Calculations on Nb3AsP2 in Fdd2 with PET-OMat-S (machine-learned potential) yield a compression modulus of 176 GPa. Calculations on monoclinic ZrSiN2O in P21 with DFT (r2SCAN) yield a compression modulus of 76 GPa. With DFT (PBEsol), we obtain for hexagonal VNbN2 in P-62m a compression modulus of 343 GPa. With DFT (PBE), we obtain for trigonal GaAlCu2O4 in P-3m1 a compression modulus of 159 GPa. Calculations on rhombohedral NiRuHf2Si2 in R-3m with PET-OMat-S (machine-learned potential) yield a compression modulus of 135 GPa. Experimentally, unstrained AgGaS2 (I-42d) has a bulk modulus of 60 GPa (isothermal, static compression). With DFT (PBEsol), we obtain for AgGaS2 in I-42d (on the lattice of AgGaSe2) a compression modulus of 32 GPa. Calculations on trigonal In4TeSe2S in P3m1 with PET-OMat-S+D3(BJ) (machine-learned potential) yield a compression modulus of 28 GPa. Calculations on monoclinic Ca2Mg4AsBi3 in Cm with MACE-MPA-0 (machine-learned potential) yield a compression modulus of 38 GPa. Calculations on monoclinic MoW2TaP4 in Cm with PET-OMAD-S (machine-learned potential) yield a compression modulus of 224 GPa. Calculations on Sb4SeTe5 in C2/m with PET-MAD-S 1.6+D3(BJ) (machine-learned potential) yield a compression modulus of 30 GPa. When Pd (Fm-3m) is measured, the bulk modulus is 181 GPa (fcc). With EAM (force field), we obtain for fcc Pd a compression modulus of 196 GPa. With PET-OMat-S (machine-learned potential), we obtain for spinel In2CdSe4 in Fd-3m a compression modulus of 51 GPa. Calculations on Ta2NbC3 in C2/m (C2/m order) with PET-OMat-S (machine-learned potential) yield a compression modulus of 306 GPa. Calculations on CsCl-type LiAg in Pm-3m with DFT (PBE) yield a compression modulus of 42 GPa. With DFT (LDA), we obtain for trigonal Zn2MgSe3 in P3m1 a compression modulus of 63 GPa. With DFT (PBEsol), we obtain for rhombohedral Al8P3NAs4 in R3m a compression modulus of 83 GPa. Calculations on rhombohedral Mg5STe4 in R3m with PET-OMat-S (machine-learned potential) yield a compression modulus of 36 GPa. Calculations on orthorhombic GaTh in Cmcm with DFT (r2SCAN) yield a compression modulus of 81 GPa. Calculations on tetragonal Hg4CdS5 in I-4m2 with PET-OMat-S (machine-learned potential) yield a compression modulus of 49 GPa. With PET-OMat-S+D3(BJ) (machine-learned potential), we obtain for monoclinic SnHfCl8 in P2 a compression modulus of 11 GPa. With PET-OMAD-S (machine-learned potential), we obtain for tetragonal NbGe2 in I4/mmm (initialized in the MoSi2-type phase) a compression modulus of 138 GPa. Calculations on tetragonal Pt2PdSi3 in P4mm with SevenNet-l3i5 (machine-learned potential) yield a compression modulus of 183 GPa. When RuO2 (Pa-3) is measured, the bulk modulus is 399 GPa (cubic Pa-3). Calculations on cubic RuO2 in Pa-3 with DFT (LDA) yield a compression modulus of 339 GPa. Calculations on cubic Al2Ba in Fd-3m (in the unit cell of CaAl2) with SevenNet-l3i5 (machine-learned potential) yield a compression modulus of 106 GPa.